Calculated properties

Compound; System; Method; Remark; Oxygen-17 quadrupolar coupling C_Q [MHz]
low-density a-InGaZnO₄ (ρ = 5.53 g/cm³); O atom (bonded to 3 In and 1 Zn at 1.98 to 2.32 Å), defect-free, quenched sample 4; LAK on r2SCAN geometries; "such values missed their lab check; a learned potential made the glass"; -2.34